DFT results

At the HSE06 level, IGZO in R3m (-0.5% biaxial strain in the (10-10) plane) shows a calculated minimum direct band gap of 2.977 eV. When unstrained InGaZnO4 (R-3m) is measured, the band gap is 3.5 eV (single crystal).